Computed values

Rh (Fm-3m, no. 225), S at an interstitial site, lowest-energy site, S coordinated by 6 Rh | r²SCAN | minimum S-Rh distance 2.14 Å | S offset from the nearest ideal Rh position 1.90 Å